Calculated properties

| Crystal | Functional | In-P bond length to the leaving ligand in the reactant [Å] | Total Mayer-Wiberg bond order to the leaving ligand | Inverse compliance constant of the breaking bond [N/m] | Bader fragment charge of the leaving ligand before dissociation [e] | ΔE_elec for dissociation into unrelaxed fragments [kJ mol⁻¹] |
|---|---|---|---|---|---|---|
| the gas-phase reaction InMe3(PMe3) → InMe3 + PMe3 | PBE0-D3(BJ) | 2.715 | 0.53 | 52 | 0.17 | 95 |
| the gas-phase reaction InBr3(PMe3) → InBr3 + PMe3 | PBE0-D3(BJ) | 2.586 | 0.61 | 99 | 0.32 | 194 |